## IrCo2Ni, (11-20) surface slab, about 8 Å thick
PBEsol results
density of states within about 0.2 eV of the Fermi level: 1.498 states/eV per atom
spin polarisation near the Fermi level: -48.75 %
largest spin moment on one atom: 1.956 μB

## Mg5Pt2(001) surface (space group C2/c, no. 15), 3.7 Å film
PBEsol results
remark: doubtful
density of states within about 0.2 eV of the Fermi level: 0.471 states/eV per atom

## MoCr3Rh4 (space group I4/mmm), (100) surface, 9.3 Å film
r²SCAN results
remark: not the ground state; doubtful
density of states within about 0.2 eV of the Fermi level: 1.021 states/eV per atom
spin polarisation near the Fermi level: 26.55 %
largest spin moment on one atom: 3.586 μB

## ScPd2Ga (space group Fm-3m, no. 225)
PBEsol results
density of states within about 0.2 eV of the Fermi level: 0.484 states/eV per atom
mean Fermi velocity: 6.226 10⁵ m/s

## Sc2AsS(11-20) surface (space group R-3m, no. 166), 9.3 Å film
MS1 results
density of states within about 0.2 eV of the Fermi level: 0.481 states/eV per atom

## La6CN2(110) surface (space group P-1, no. 2), 12.4 Å film
PBEsol results
remark: doubtful: the cells may differ in a second way, such as a distortion that only some of them made, so their differences needn't come from the stated change
density of states within about 0.2 eV of the Fermi level: 1.111 states/eV per atom

## TaPt(110) surface (space group Pmma, no. 51), 8.7 Å film
v2-sregTM results
density of states within about 0.2 eV of the Fermi level: 0.732 states/eV per atom

## CaHg2 (space group P6/mmm, no. 191)
BLYP results
density of states within about 0.2 eV of the Fermi level: 0.499 states/eV per atom
mean Fermi velocity: 6.100 10⁵ m/s

## V2AlC (vanadium aluminum carbide) (space group R3m, no. 160), (11-20) slab, 4.3 Å film
HSE06 results
density of states within about 0.2 eV of the Fermi level: 0.220 states/eV per atom

## SrMnRhGe2(100) surface (space group I-4m2, no. 119), 8.2 Å film
HSE06 results
density of states within about 0.2 eV of the Fermi level: 0.363 states/eV per atom
spin polarisation near the Fermi level: 13.75 %
largest spin moment on one atom: 3.984 μB

## Ca3Mg2Ga (space group Cmmm), (010) surface, 16.1 Å film
PBEsol results
density of states within about 0.2 eV of the Fermi level: 0.704 states/eV per atom

## Sr2PtZn(010) surface (space group P2_1/m, no. 11), 8.8 Å film
HSE06 results
density of states within about 0.2 eV of the Fermi level: 0.344 states/eV per atom

## La2Ag2O5 (space group C2/m), (100) surface, 6.1 Å film
r²SCAN results
density of states within about 0.2 eV of the Fermi level: 0.274 states/eV per atom

## NbRhSb (space group F-43m, no. 216)
HSE06 results
density of states within about 0.2 eV of the Fermi level: 0.550 states/eV per atom
spin polarisation near the Fermi level: 93.98 %
largest spin moment on one atom: 0.808 μB

## Y2PtTe, (11-20) surface slab, about 10 Å thick (on the ordered crystal's own axes), with Pd for the outermost Pt
LDA results
density of states within about 0.2 eV of the Fermi level: 0.567 states/eV per atom

## Hf6Zn7(10-11) surface (space group R-3m, no. 166), 4.4 Å film
r²SCAN results
density of states within about 0.2 eV of the Fermi level: 0.848 states/eV per atom

## O3-LiMoO2(10-10) surface, 8.0 Å film
HSE12s results
remark: doubtful: the cells may differ in a second way, such as a distortion that only some of them made, so their differences needn't come from the stated change
density of states within about 0.2 eV of the Fermi level: 0.127 states/eV per atom

## Ti6CBi2 (space group I4/mmm), (101) surface, 9.7 Å film
PBEsol results
density of states within about 0.2 eV of the Fermi level: 1.239 states/eV per atom

## HfZrCSi (space group P4/mmm, no. 123)
r2SCAN+SOC results
density of states within about 0.2 eV of the Fermi level: 0.154 states/eV per atom
mean Fermi velocity: 4.560 10⁵ m/s

## CrB-type YGe(110) surface (space group Cmcm, no. 63), 7.9 Å film
r²SCAN results
density of states within about 0.2 eV of the Fermi level: 0.792 states/eV per atom

## Fe3Pt(0001) surface (space group R-3m, no. 166), 5.2 Å film
HSE06 results
density of states within about 0.2 eV of the Fermi level: 0.355 states/eV per atom
spin polarisation near the Fermi level: -29.84 %
largest spin moment on one atom: 3.247 μB

## Y5AuCu4 (space group P4/mmm)
HSE06 results
density of states within about 0.2 eV of the Fermi level: 0.486 states/eV per atom

## AgInSn3(110) surface (space group C2/m, no. 12), 12.7 Å film
OFR2 results
density of states within about 0.2 eV of the Fermi level: 0.398 states/eV per atom

## YRh2Ga2 (space group P4/nmm), (100) surface, 6.3 Å film
PBEsol results
density of states within about 0.2 eV of the Fermi level: 0.469 states/eV per atom